{"compound": "reaction Ru(CH2CHCH2)2(cod)* → Ru(CH2CHCH2)(CH2CHCH)(cod)* + H* on Ru(0001) precovered with 1.9 CH2CHCH2 per nm²", "system": "1.59 nm² cell, cod: 1,5-cyclooctadiene", "method": "harmonic transition-state theory on r2SCAN+rVV10//rev-vdW-DF2", "remark": "the same calculation in rev-vdW-DF2 missed its lab check on clean surfaces' barriers; may be too fast, as any rise to the separated fragments isn't counted", "base-10 logarithm of the forward reaction rate constant in s⁻¹ at 200 °C": 12.5, "base-10 logarithm of the forward reaction rate constant in s⁻¹ at 300 °C": 12.6, "base-10 logarithm of the forward reaction rate constant in s⁻¹ at 400 °C": 12.7}
{"compound": "argutite (germanium dioxide)", "system": "substitutional Mo impurity at the Ge site, μ_tot(q = +2) = 0 μB, μ_tot(q = +1) = 1 μB", "method": "DD-r2SCAN", "ε(2+/+) − Ev [eV]": 1.12, "Ec − ε(2+/+) [eV]": 3.88}
{"compound": "wurtzite ZnO with Li on 4.17% of the cation sites and compensating vacancies on 2.08% of the O sites", "system": "stress-free, one quasi-random Zn46Li2O47 cell, uniform polarization reversal through the layered hexagonal structure", "method": "HSE06 on r2SCAN+rVV10 geometries", "calculated Eg (at the transition state) [eV]": 2.55}
{"compound": "aqueous [VOF₂(H₂O)₃] + H⁺ + e⁻ ⇌ [VF₂(OH)(H₂O)₃]", "method": "PBE0-D3(BJ)/SMD//B3LYP-D4 with 12 explicit outer waters", "remark": "the method's mean absolute error on like measurements is 0.19 V", "standard potential E° vs. SHE [V]": 0.55}